Calculated properties

Formula  Case  Method  Remark  Result
methylated amorphous SiO2 (a model of SiOCH), with 2.8 Si-CH3 and 1.4 OH per nm²  Mo(C6H6)2 adsorbed, 1.45 nm² cell  r2SCAN+rVV10  one patch of a glass that a learned potential made; the slab may have a lower form  shortest distance from the molecule's Mo to the surface's H 2.73 Å; net Bader charge of the adsorbed molecule 0.06 e
H-capped silicon (100)-(2×1) surface, one H on each atom of the dimers  MoO2Cl2 adsorbed, in-plane cell area 1.18 nm²  r2SCAN+rVV10  a lower, reacted state exists  shortest distance from the molecule's Mo to the surface's H 2.64 Å